Calculated properties

compound; space group; case; theory; result
SnGeS3Se; P1; +3% biaxial strain in the (001) plane; r2SCAN meta-GGA; "length of lattice vector a 6.011 Å; cell parameter along the b axis 6.123 Å; unit-cell edge length c 6.231 Å; calculated density 3.593 g/cc; mean NN distance 2.280 Å; minimum distance from Se to its nearest neighbors 2.357 Å"
ordered In0.5Al1.5O3; R3, #146; (0001) plane strained biaxially by +1.2%; GGA-PBEsol; "length of lattice vector a 5.024 Å; unit-cell edge length c 13.22 Å; calculated density 5.029 g/cc; mean NN distance 1.911 Å; minimum distance from In to its nearest neighbors 2.079 Å; largest In–ligand distance in the first coordination shell 2.293 Å"